Simulation summary

Nb1 S7 Se1 W3 in P3m1, neutral S self-interstitial (S_i), 36-atom cell, from the pure elements / r²SCAN+D3(BJ) (remark: doubtful: the cells may differ in a second way, such as a distortion that only some of them made, so their differences needn't come from the stated change) / formation energy: 1.9 eV
CdSbP in C2, Bi substituting for Sb, 1 in 8 / DFT-HSE06 / calculated widest gap near the Fermi level: 0.715 eV / calculated gap between filled and empty levels: 0.715 eV
Br5 Na3 Tl2 in C2/m, (100) slab, 18.9 Å film / DFT (LDA) / electron affinity: 3.2 eV
Au1 Sb3 Sn4 in Pmn2_1, (110) slab, 12.0 Å film / DFT-HSE06 / calculated smallest direct gap: 0.553 eV
Sn3Se2S4 in P-1, sheet, 1 layer / HSE06@PBE / ionization energy: 7.0 eV
Cu1 Ge1 P1 S1 in R3m / DFT-HSE06 / calculated band gap: 0.6 eV
Al5 Co2 Cu2 Pt1 in C2/m / DFT-PBEsol / volume: 13 Å³ per atom
Ag3 Ga8 Y3 in C2/m, Y-site Lu (Lu_Y) (17-fold site), 1 in 6 / rMS-RPBEl / density of states within about 0.4 eV of the Fermi level: 0.279 states/eV per atom
Ba2 Ga2 Ge2 Pb1 Pt2 Sn1 in C2 / DFT-r2SCAN / volume: 24 Å³ per atom
Ba1 Cu2 Pt3 in P6/mmm, neutral H interstitial (H_i), 36-atom cell / DFT-r2SCAN / density of states within about 0.4 eV of the Fermi level: 0.446 states/eV per atom
Hf3 S2 Se1 Te3 in R3, two-dimensional (2D) nanosheet, 1 layer / HSEsol (remark: doubtful) / ionization energy: 5.1 eV
Ba2 H1 N1 in P-3m1, N-site S (S_N), 1 in 9 / DFT-HSE06 (remark: doubtful: it includes the strain energy of another functional's geometry) / substitution energy: -1.6 eV
Y2IrNi in Amm2, (110) surface, 8.4 Å film / r²SCAN+rVV10 / surface energy: 1.5 J/m²
H1 K2 Rb1 Te1 in P4/mmm, Te-site Bi (Bi_Te), 1 in 8 / TASK / net spin moment of the cell: 0.996 μB
L10 NiFe in P4/mmm, Sb substituting for Fe, 1 in 16 / DFT-PBEsol / substitution energy: 0.2 eV
In2Ga4Te3S3 in Cm / DFT (LDA) / formation energy: -0.5 eV per atom